At the PET-OMAD-S (machine-learned potential) level, HfNbO4 (space group Pmmn, orthorhombic) (+1% (001) biaxial strain) shows a volume per atom of 10.7 A^3/atom.
According to DFT (PBE), Mn2CoNi (space group Pmmm, orthorhombic) (P = 12 GPa) has a cell length a of 2.451 Å, a unit-cell parameter b of 3.506 Å, a cell parameter along the c axis of 4.903 Å, a mass per unit volume of 8.966 g/cm^3, a mean NN distance of 2.434 Å and a minimum first-shell coordination distance d_min of Ni of 2.451 Å.
At the DFT (PBE) level, HfZrO4 (space group P21/m) (-0.5% biaxial strain in the (010) plane) shows a volume per atom of 11.3 A^3/atom.
According to r²SCAN+D3(BJ), AlB3N3As (space group P3m1, trigonal) (P = 4 GPa) has a volume per atom of 10.3 A^3/atom.